Computed values

Q: What does PBEsol+D3(BJ) give for Be3HgS4 (P-43m) (remark: without LO-TO splitting)?
A: The maximum zone-center phonon frequency (no LO-TO splitting) is 573 cm⁻¹.

Task: estimate the PET-OMAD-S (machine-learned potential) result for WNb2Si3C6 (#156) (remark: without LO-TO splitting).
Answer: maximum zone-center phonon frequency (no LO-TO splitting) 821 cm⁻¹